First-principles data

[r2SCAN+rVV10] Na3Tm2InSe6 (C2/m, #12), hole trapped by its own lattice distortion (remark: no self-trapped carrier was found): EST = 0.00 eV
[r²SCAN] La2Ni2In (Pbam, #55), As in dilute solid solution (remark: it replaces Ni): solution energy at the solubility limit = 0.95 eV, volume change ΔV = 9.5 Å³ per solute atom